First-principles data

## L12 ScIr₃ (111) surface, ScIr₃-terminated, with ScIr₃ beneath
DFT-r2SCAN results
outward relaxation of surface Sc atoms relative to the slab center: 0.06 angstrom
outward relaxation of surface Ir atoms relative to the slab center: -0.09 angstrom

## delta-Ni2Al3 (P-3m1), (0001) surface, ending in Al over Ni
DFT-r2SCAN results
γ_surf: 1.86 J m⁻²

## Mg2TaN3 (C2/m), interstitial Ta
r2SCAN with HSE06 band edges results
remark: further charges may be stable
(+2/+1) thermodynamic transition level above the valence band edge: 2.12 eV
(+2/+1) thermodynamic transition level below the conduction band edge: 0.01 eV
(+1/0) thermodynamic transition level above the valence band edge: 2.13 eV
(+1/0) thermodynamic transition level below the conduction band edge: 0.00 eV

## MgO (Fm-3m), F on O's site next to a vacancy of O
DFT-HSE06 results
remark: at or just beyond a band edge in HSE06
(+1/0) thermodynamic transition level above the valence band edge: 6.58 eV
(+1/0) thermodynamic transition level below the conduction band edge: -0.04 eV

## rutile titanium(IV) oxide, sodium in an interstitial position (Naᵢ)
DFT-HSE06 results
remark: further charges may be stable
(+1/0) thermodynamic transition level above the valence band edge: 3.11 eV
(+1/0) thermodynamic transition level below the conduction band edge: 0.30 eV

## Na₂ZnV₂O₇ (001) surface (P4̄2₁m, tetragonal), terminated by 2 Na, with 2 O beneath
DFT-r2SCAN results
calculated E_g,surf: 3.46 eV

## Tl₃B₃S₁₀ (112) surface (P1̄, triclinic), terminated by 2 S, with 2 S and S beneath
DFT-r2SCAN results
average surface stress (f_xx + f_yy)/2 (positive in tension): 0.1 N/m

## h-boron nitride, fluorine in an interstitial position (Fᵢ), growth conditions giving the lowest defect formation energy
r2SCAN+rVV10 with HSE06 band edges results
remark: further charges may be stable
defect formation energy ΔH_D,q (q = 0, E_F = E_V): 3.09 eV
defect formation energy ΔH_D,q (q = -1, E_F = E_V): 4.52 eV

## Y₃ScO₆ (111) surface (Ia3̄, cubic), terminated by 3 O, with 3 O and 3 O beneath, from the bulk band edges
DFT-r2SCAN results
conduction band minimum below the vacuum level: 1.85 eV

## Co₃CdN (110) surface (Pm3̄m, cubic), terminated by 2 Co, with CoCdN beneath and, on the other side, CoCdN-terminated, with 2 Co beneath
DFT-r2SCAN results
averaged surface energy E_surf: 1.84 J m⁻²
average isotropic surface stress (positive = tensile): 0.8 N/m

## InGaZnO4 (P2/m), Al on Zn's site next to Mg on Zn's site, an ordered alloy
DFT-HSE06 results
remark: shallow levels aren't counted
stable charge state for all Fermi levels in the gap: 1 e

## La₂SiO₄Se (010) surface (Pbcm, orthorhombic), La-terminated, with 2 O beneath
DFT-r2SCAN results
outward relaxation of surface La atoms relative to the slab center: -0.32 angstrom

## YMgNi₄ (100) surface (F4̄3m, cubic), terminated by 2 Ni, with Y beneath and, on the other side, Mg-terminated, with 2 Ni beneath
DFT-r2SCAN results
averaged surface energy E_surf: 1.90 J m⁻²
average isotropic surface stress (positive = tensile): 1.4 N/m

## Ag₂CdSiTeSe₃ (Cm, monoclinic), substitutional nitrogen impurity at the tellurium site (NTe)
DFT-HSE06 results
(0/-1) thermodynamic transition level above the valence band edge: 0.10 eV
(0/-1) thermodynamic transition level below the conduction band edge: 1.11 eV

## calcium metaniobate (101̄) surface (C2/m, monoclinic), O-terminated, with O and NbO beneath, from the bulk band edges
DFT-HSE06 results
conduction band minimum below the vacuum level: 3.06 eV

## Heusler Ni₂HfAl (100) surface, terminated by 2 Ni, with HfAl beneath
DFT-r2SCAN results
work function: 4.51 eV